First-principles data

WNbAs2P2 (Cm)
functional: r2SCAN
density: 8.195 g/cm³
mean distance to the nearest neighbour: 2.494 Å
lattice constant a: 8.945 Å
lattice constant b: 3.316 Å
lattice constant c: 7.647 Å
β of the conventional cell: 119.2 °